Simulation summary

DFT (r2SCAN) gives Zr4CuS8 (F-43m) an absorption length at 30.4 nm (TDDFT) of 18.7 nm, an absorption length at 58.4 nm (TDDFT) of 14.9 nm, a reflectance at a wavelength of 30.4 nm from time-dependent density functional theory of 0.76 % and a reflectance at a wavelength of 58.4 nm from time-dependent density functional theory of 13.3 %.
DFT (r2SCAN) gives Pt5MgAs (P4/mmm) an absorption length at 30.4 nm (TDDFT) of 12.1 nm, an absorption length at 58.4 nm (TDDFT) of 6.2 nm, a reflectance at a wavelength of 30.4 nm from time-dependent density functional theory of 1.64 % and a reflectance at a wavelength of 58.4 nm from time-dependent density functional theory of 16.9 %.
DFT (r2SCAN) gives ι-Ce7O12 an absorption length at 30.4 nm (TDDFT) of 15.4 nm, an absorption length at 58.4 nm (TDDFT) of 10.2 nm, a reflectance at a wavelength of 30.4 nm from time-dependent density functional theory of 2.45 %, a reflectance at a wavelength of 58.4 nm from time-dependent density functional theory of 4.9 % and an optical penetration depth at 30.4 nm divided by that at 58.4 nm of 1.51.
DFT (r2SCAN) gives CaIr2Si2 (I4/mmm) an absorption length at 30.4 nm (TDDFT) of 17.8 nm, an absorption length at 58.4 nm (TDDFT) of 12.5 nm, a reflectance at a wavelength of 30.4 nm from time-dependent density functional theory of 1.87 % and a reflectance at a wavelength of 58.4 nm from time-dependent density functional theory of 11.3 %.
DFT (r2SCAN) gives NiZnSi2O6 (C2/c) an absorption length at 30.4 nm (TDDFT) of 16.3 nm, an absorption length at 58.4 nm (TDDFT) of 6.3 nm, a reflectance at a wavelength of 30.4 nm from time-dependent density functional theory of 0.98 % and a reflectance at a wavelength of 58.4 nm from time-dependent density functional theory of 15.5 %.
DFT (r2SCAN) predicts that diamond cubic silicon (Fd-3m) has an absorption length at 30.4 nm (TDDFT) of 219.7 nm, an absorption length at 58.4 nm (TDDFT) of 92.7 nm, a reflectance at a wavelength of 30.4 nm from time-dependent density functional theory of 0.17 % and a reflectance at a wavelength of 58.4 nm from time-dependent density functional theory of 5.5 %.
DFT (r2SCAN) predicts that Mn3FeCo4 (P4/mmm) has an absorption length at 30.4 nm (TDDFT) of 16.2 nm, an absorption length at 58.4 nm (TDDFT) of 6.6 nm, a reflectance at a wavelength of 30.4 nm from time-dependent density functional theory of 0.91 % and a reflectance at a wavelength of 58.4 nm from time-dependent density functional theory of 13.5 %.